{"formula": "Zn2Ti2SnO7", "sg": "No. 36", "case": "119Sn Mössbauer spectrum", "xc": "r2SCAN meta-GGA", "isomer shift against CaSnO3 or SnO2 (Sn) [mm/s]": 3.55, "quadrupole splitting (Sn) [mm/s]": 1.35, "field gradient Vzz (Sn) [×10²¹ V/m²]": -16.0, "field gradient's asymmetry (Sn)": 0.27}